First-principles data

rev-vdW-DF2 predicts that the reaction Ti(CH3CH(CH3)O)2(NH2)* → Ti(CH3CH(CH3)O)2(NH)* + H* on N/Ti-terminated TiN(100) has a N-H bond length in the transition state (breaking bond) of 1.42 Å, a magnitude of the TS imaginary frequency with the slab atoms held fixed of 1190 cm-1, a net atomic Bader charges summed over the adsorbate in the transition state of -0.13 e and an E_ZPE(TS) − E_ZPE(IS) of -0.17 eV.